orthorhombic Pd2S3 (space group Cmcm) was studied in r²SCAN+rVV10 shifted to the HSE06 gap, where its refractive index at 589 nm (along a) equals 5.31, its refractive index at 589 nm (along b) equals 4.01 and its refractive index at 589 nm (along c) equals 4.75.
Within HSE, trigonal Rb3Li2CuF9 (space group P-3m1) is found to have a computed gap of one spin of 3.57 eV.